1. alpha-aluminium oxide, substitutional Mg impurity at the Al site (MgAl), charge +1, spin 1, about C1 symmetry, nucleus: Al with 6 O at 1.83 to 1.99 Å, 6.31 Å from the atom with the most spin: HSE06 (remark: the isotropic part lacks core polarization) principal ²⁷Al hyperfine value (smallest in size) -10.8 MHz, principal ²⁷Al hyperfine value (middle in size) -11.8 MHz, principal ²⁷Al hyperfine value (largest in size) -12.3 MHz